Calculated properties

Within hybrid DFT (HSE06), a C_N center in NiLaSiN (P4/nmm, no. 129) (1 in every 8 substituted) is found to have a ΔE_sub of 2.55 eV.

An Ag_Co center in C15 Co2Ti (1 in every 16 substituted) was studied in PET-OMat-S (machine-learned potential), where its ΔE_sub equals 1.70 eV.

A Cd_Al center (7-fold site) in Al7Ag2Y2Sr (R-3m, no. 166) (1 in every 28 substituted) was studied in DFT (PBEsol), where its ΔE_sub equals 0.41 eV.

Within DFT (PBEsol), an As_Zn center (site 2 of 2) in 4H-ZnS (P63mc, no. 186) (1 in every 16 substituted) is found to have a ΔE_sub of 3.76 eV.

Within MS1, an Ag_V center (6-fold site) in V3B2 (P4/mbm, no. 127) (1 in every 18 substituted) (remark: doubtful: it includes the strain energy of another functional's geometry) is found to have a ΔE_sub of 4.50 eV.

Within DFT (r2SCAN), a Ge_Si center (4-fold site) in Pd4MgSr2Si3 (P-4m2, no. 115) (1 in every 12 substituted) is found to have a ΔE_sub of -0.13 eV.

Within DFT (r2SCAN), Bi substituting for Ge (next to 2 Ge and 2 Sn) in SnGe (Cm) (1 in 18) is found to have a ΔE_sub of 0.53 eV.

Within DFT (r2SCAN), a Cu_Zn center (4-fold site) in Zn3LaN3 (P63/mmc, no. 194) (1 in every 18 substituted) is found to have a ΔE_sub of 1.69 eV.

Within DFT (PBEsol), Sb substituting for Sn in AgCu4Sn (F-43m) (1 in 4) is found to have a ΔE_sub of 0.23 eV.

Within r²SCAN+D3(BJ), a Sn_Pb center in PbMgBr4 (P2/m, no. 10) (1 in every 4 substituted) is found to have a ΔE_sub of 0.71 eV.

Bi substituting for Sb in CsRbCd2Sb2 (P-3m1) (1 in 8) was studied in PET-OMat-S (machine-learned potential), where its ΔE_sub equals 0.30 eV.

Cd substituting for Co in Co (Fm-3m) (1 in 27) was studied in MS-B86bl (remark: doubtful: it includes the strain energy of another functional's geometry), where its ΔE_sub equals 1.63 eV.

Within PET-MAD-S 1.6 (machine-learned potential), a Sc_Au center in yuanjiangite (SnAu) (1 in every 16 substituted) is found to have a ΔE_sub of -0.64 eV.

A Sb_Mg center in Mg2SrH6 (P4/mmm, no. 123) (1 in every 8 substituted) was studied in DFT (PBEsol), where its ΔE_sub equals 3.40 eV.

A Pd_Rh center in L12 Rh3Ti (1 in every 24 substituted) was studied in PET-OMat-S (machine-learned potential), where its ΔE_sub equals 0.06 eV.

Within DFT (r2SCAN), a Co_Mn center in GaRh2Mn (Fm-3m, no. 225) (1 in every 8 substituted) is found to have a ΔE_sub of 0.80 eV.